compound  space group  system  functional  remark  bond length d of the most stretched Rh–Rh pair at a tensile strain of 0% [Å]  bond length d of the most stretched Rh–Rh pair at a tensile strain of 1.2% [Å]  bond length d of the most stretched Rh–Rh pair at a tensile strain of 3% [Å]  bond length d of the most stretched Rh–Rh pair at a tensile strain of 6% [Å]  bond length d of the most stretched Rh–Rh pair at a tensile strain of 9% [Å]
Rh  Fm-3m  in uniaxial strain normal to (100), lateral lattice held  r²SCAN  run without spin, though a magnetic state lies lower at the highest stress  2.687  2.703  2.728  2.769  2.811